Simulation summary

half-Heusler ZnLiSb, (110)-oriented surface by r2SCAN → surface energy γ 0.4 J m-2
NbPd6Ag (P4/mmm), (112) surface by r2SCAN → work function 4.9 eV